r²SCAN + T-matrix and Boltzmann transport run on 3C-silicon carbide, Cu replacing C, charge state +2, 1 unpaired electron, free-carrier scattering neglected, defect concentration 1 × 10²⁰ cm⁻³ (remark: this method missed its lab check on dopants that give free carriers; the defect's scattering is probably a little low; leaves out scattering by the defect's spin or reorientation; may not be converged in the phonon mesh; rough, as its electronic state depends on the k-points) finished: LTC at 300 K with the defect modelled solely by changes in interatomic force constants = 162 W/m-K
HSE06 (partly with r²SCAN force constants) + T-matrix and Boltzmann transport run on wurtzite beryllium oxide (No. 186), B replacing O, direction-averaged, q = -3, n_def = 1e20 cm⁻³, carrier-phonon scattering not included (remark: the same calculation in r2SCAN missed its lab check on dopants that give free carriers; the defect's scattering is probably a little low) finished: LTC at 300 K with the defect modelled solely by changes in interatomic force constants = 144 W/m-K
HSE06 (partly with r²SCAN force constants) + T-matrix and Boltzmann transport run on rhombohedral indium gallium zinc oxide (No. 160), K replacing In, ordered cell, q = -2, no phonon-electron scattering, n_def = 1e20 cm⁻³, isotropic average (remark: the same calculation in r2SCAN missed its lab check on dopants that give free carriers; the defect's scattering is probably a little low; the real, disordered material conducts heat much less well) finished: LTC at 300 K with the defect modelled solely by changes in interatomic force constants = 20.0 W/m-K
r²SCAN + T-matrix and Boltzmann transport run on C (Fd-3m), Ba on C's site, charge -2, no free-carrier scattering (remark: this method missed its lab check on dopants that give free carriers) finished: lattice thermal conductivity at 300 K for a defect concentration of 1 × 10¹⁷ cm⁻³ = 2310 W/m-K, phonon heat conductivity for 1 × 10¹⁸ defects per cubic centimetre at 300 K = 2130 W/m-K, lattice thermal conductivity (LTC) with 1 × 10^19 defects/cm^3 at T = 300 K = 1330 W/m-K, lattice thermal conductivity at 300 K for a defect concentration of 1 × 10²⁰ cm⁻³ = 372 W/m-K
r²SCAN + T-matrix and Boltzmann transport run on β-gallium oxide (No. 12), Si interstitial, defects of charge +4 at 1 x 10^20 /cm^3, no scattering by free electrons or holes, axis convention a > c > b (remark: this method missed its lab check on dopants that give free carriers; the defect's scattering is probably a little low; rough, as a distortion around the defect is nearly unstable) finished: κ_L along a at 300 K = 7.51 W/m-K, b-axis lattice thermal conductivity κ_lat at 300 K = 10.8 W/m-K, lattice thermal conductivity perpendicular to the ab plane at 300 K = 9.86 W/m-K
HSE06 (partly with r²SCAN force constants) + T-matrix and Boltzmann transport run on wurtzite zinc oxide, Mg interstitial, 1×10²⁰ cm⁻³ of defects in the +2 charge state, neglecting phonon-carrier scattering (remark: the same calculation in r2SCAN missed its lab check on dopants that give free carriers; the defect's scattering is probably a little low; rough, as an atom is too loosely held to be harmonic) finished: 300 K lattice thermal conductivity k_⊥c = 31.0 W/m-K, κ_ph(300 K) along c = 26.4 W/m-K
r²SCAN + T-matrix and Boltzmann transport run on zinc blende indium arsenide, vanadium replacing In, charge q = 0, 2S = 2, n_def = 1×10²⁰ cm⁻³ (remark: this method missed its lab check; leaves out scattering by the defect's spin or reorientation; the host's gap nearly or wholly closes in this functional) finished: lattice thermal conductivity at 300 K with defect scattering from the mass difference only = 20.7 W/m-K, LTC at 300 K with the defect modelled solely by changes in interatomic force constants = 20.1 W/m-K
HSE06 (partly with r²SCAN force constants) + T-matrix and Boltzmann transport run on β-Si3N4 (P63/m), P on N's site, 6h N site, charge -2, P relaxed off the site, no free-carrier scattering, averaged over directions (remark: the same calculation in r2SCAN missed its lab check on dopants that give free carriers; the defect's scattering is probably a little low; this method makes the pure crystal's conductivity far too high) finished: lattice thermal conductivity at 300 K for a defect concentration of 1 × 10¹⁷ cm⁻³ = 204 W/m-K, phonon heat conductivity for 1 × 10¹⁸ defects per cubic centimetre at 300 K = 198 W/m-K, lattice thermal conductivity (LTC) with 1 × 10^19 defects/cm^3 at T = 300 K = 160 W/m-K, lattice thermal conductivity at 300 K for a defect concentration of 1 × 10²⁰ cm⁻³ = 80.6 W/m-K, lattice thermal conductivity κ_L (300 K, 1e21 defects/cm³) = 33.2 W/m-K